DFT results

[r²SCAN+rVV10] α-cristobalite SiO2(101) slab bearing 4.9 single silanols (≡Si-OH) per square nanometer of surface, band of the bend of OH bonded to Hf (mixed with the bend of OH bonded to Hf and Si; Hf-O stretch of OH bonded to Hf; the lower in wavenumber of 2 such; one mode per cell) at the reacting site after the step Hf-O-H* + SiMe3(NMe2) → Hf-O-SiMe3* + HNMe2 (earlier: HfCl4 binds at O-H and loses Cl as HCl, then H2O replaces the grafted group's Cl with OH, releasing HCl (three times)), cell area 1.6 nm² (remark: the product may have lower forms; less sure, as it couples to atoms that were held): weight of the assigned motion in the band = 31 %